Within r2SCAN, the recoil ejection of HF from the surface of HF-modified β-Si3N4(0001) (6.0 NH2 and 6.0 NH per nm², plus 1.3 added HF per nm²) (1.50 nm² cell at 0 K, HF (no covalent bonds to the surface, F 0.94 Å under the highest atom) kicked as a whole along the outward normal) is found to have a F-H bond length within the group (before the kick) of 1.07 Å, a H-N distance at its nearest contact with the surface (before the kick) of 1.40 Å, a total Bader charge of the group (before the kick) of -0.14 e and a Bader charge of the kicked F (before the kick) of -0.81 e.